NaYNiH6 in F-43m; r2SCAN; calculated band gap 0.00 eV
Na₂NpTaN₄ in P2/m; r2SCAN; electron mass (at 14° from a) 0.94 m_e; electron mass (along b) 1.5 m_e; electron mass (at 14° from the normal to the ab plane) 4.3 m_e
Rb4LiAg3F12 in Im-3m; r2SCAN; field gradient Vzz (Rb) -1.76 ×10²¹ V/m²; field gradient's asymmetry (Rb) 0.51; quadrupole coupling size (Rb) 5.69 MHz; highest NQR line (Rb) 2.97 MHz; field gradient Vzz (Li) -0.093 ×10²¹ V/m²; field gradient's asymmetry (Li) 0.00
K₂Mg(H₂P₂O₇)₂·2H₂O in P1̄; r2SCAN; mean Bader basin volume (K) 20.9 Å³; mean Bader basin volume (Mg) 4.6 Å³; mean Bader basin volume (H) 1.5 Å³; mean Bader basin volume (P) 2.9 Å³; mean Bader basin volume (O) 17.4 Å³
Tl₂Ni₂NpS₄ in C2/m; r2SCAN shifted to the HSE06 gap; refractive index at long wavelengths 3.08; electronic permittivity 9.51; refractive index at 589 nm 3.76; birefringence at long wavelengths 0.584; birefringence at 589 nm 0.847; onset of direct absorption at 1 per μm 1.79 eV
SrZn6Ga2 in P4/mmm; r2SCAN; mean Bader basin volume (Sr) 18.6 Å³; mean Bader basin volume (Zn) 16.0 Å³; mean Bader basin volume (Ga) 21.0 Å³
FeNbMo₂Se₈ in Pmm2; r2SCAN+rVV10; formation energy -0.67 eV per atom
Zr6PtSi2 in P-62m; r2SCAN; field gradient Vzz (Si) 2.01 ×10²¹ V/m²; field gradient's asymmetry (Si) 0.00